triclinic strontium diselenite (100) (P-1, No. 2), top layer O, then O and 2 Se by r2SCAN -> occupied surface-state energy referenced to the valence band top 0.19 eV, directionally averaged tensile surface stress 0.3 N/m
Na2BeGeO4 (P21/c), (102) surface, ending in NaO over Na by r2SCAN -> occupied surface-state energy referenced to the valence band top 0.54 eV, directionally averaged tensile surface stress 0.7 N/m
orthorhombic La3MoO7 (010) (P2_12_12_1, No. 19), top layer 2 O (out of 3 O), then half a plane of La2Mo2, O (out of 3 O), O, La4O6, O, 3 O and La2Mo2 by r²SCAN+U -> occupied surface-state energy referenced to the valence band top 0.21 eV, energy of the lowest unoccupied surface state below the CBM 0.15 eV, directionally averaged tensile surface stress 0.4 N/m
monoclinic KBe2B3O7 (001) (C2/c, No. 15), top layer O, then Be by r2SCAN -> occupied surface-state energy referenced to the valence band top 0.24 eV, directionally averaged tensile surface stress 0.2 N/m
orthorhombic SrCaCrF7 (100) (Pnma, No. 62), top layer F, then CaF4 by r²SCAN+U -> occupied surface-state energy referenced to the valence band top 0.25 eV, energy of the lowest unoccupied surface state below the CBM 1.65 eV, directionally averaged tensile surface stress 0.1 N/m
tetragonal lanthanum vanadate (110), top layer 2 O, then LaV by r2SCAN -> occupied surface-state energy referenced to the valence band top 0.28 eV, directionally averaged tensile surface stress 1.4 N/m
rhombohedral Ba7Nb(BO3)6 (3-2-12) (R-3, No. 148), top layer O, then 2 O by r2SCAN -> occupied surface-state energy referenced to the valence band top 0.41 eV, energy of the lowest unoccupied surface state below the CBM 0.11 eV, directionally averaged tensile surface stress 0.0 N/m
tetragonal YCuOSe (101) (P4/nmm, No. 129), top layer Se, then CuO by r2SCAN -> occupied surface-state energy referenced to the valence band top 0.56 eV, directionally averaged tensile surface stress 0.8 N/m
triclinic LaAg(SeO4)2 (001) (P-1, No. 2), top layer O, then O and O by r2SCAN -> occupied surface-state energy referenced to the valence band top 0.16 eV, directionally averaged tensile surface stress 0.8 N/m
tetragonal SrZnSbF (101) (P4/nmm, No. 129), top layer Sr, then ZnF by r2SCAN -> occupied surface-state energy referenced to the valence band top 0.16 eV, directionally averaged tensile surface stress 0.1 N/m
Sr3NiInO6 (C2/c), (001) surface, ending in half a plane of Ni over O by r²SCAN+U -> occupied surface-state energy referenced to the valence band top 0.15 eV, directionally averaged tensile surface stress -0.1 N/m
Rb3AsO4 (Pnma), (010) surface, ending in Rb over O by r2SCAN -> occupied surface-state energy referenced to the valence band top 0.18 eV, directionally averaged tensile surface stress 0.4 N/m